adsorbate-free cubic-phase TaN(100) with structural distortion, surface Ta atom (bonded to 5 N, and to Si of the adsorbate; 0.6 Å below the adsorbate-free surface's top heavy atom) beside reacted SiH2Cl2 (split into ClH2Si (on Ta) and Cl (on Ta)), coverage 0.65 per nm² | PBEsol ΔSCF on r²SCAN+rVV10 geometries (remark: its lab check passed, but had no case like this; the thin slab distorts; the surface is metastable, as it has a lower form; the slab is probably too thin, so it may be 0.4 eV off; other products may be lower) | binding energy offset of the tantalum 4f7/2 photoemission peak from the substrate's own peak: -0.47 eV